First-principles data

A Ga atom (bonded to 4 O; 3.04 Å from the defect) at an O vacancy (charge +2; the missing O was bonded to 3 Ga; nearest metals Ga at 2.3 Å, Ga at 2.4 Å, Ga at 2.7 Å, Ga at 3.0 Å and Ga at 3.3 Å) in amorphous Ga2O3 was studied in DFT-r2SCAN (remark: not checked against measurements; a learned potential made the glass; without the cell's charged background, about 0.2 eV higher per unit of positive charge; with the core hole its sign may differ), where its Ga 1s XPS binding energy shift (initial-state approximation) referenced to the mean of all Ga sites in the defect-free film equals 0.77 eV and its defect-induced initial-state shift in the Ga 1s binding energy of the same atom equals 0.25 eV. A Ga atom (bonded to 4 O; 3.92 Å from the defect) at an O vacancy holding one H (charge -1; as H on metal; the missing O was bonded to 2 Ga and 2 Zn; nearest metals Zn at 1.9 Å, Ga at 2.1 Å, Ga at 2.1 Å, Zn at 2.2 Å and Zn at 3.2 Å) in amorphous oxide of Ga and Zn in the atomic ratio 1:1 was studied in DFT-r2SCAN (remark: not checked against measurements; a learned potential made the glass; metals trap two of the electrons, and in HSE06 such forms are almost never as stable as charge +1; without the cell's charged background, about 0.2 eV higher per unit of positive charge; with the core hole its sign may differ), where its Ga 1s XPS binding energy shift (initial-state approximation) referenced to the mean of all Ga sites in the defect-free film equals -0.37 eV and its defect-induced initial-state shift in the Ga 1s binding energy of the same atom equals -0.05 eV.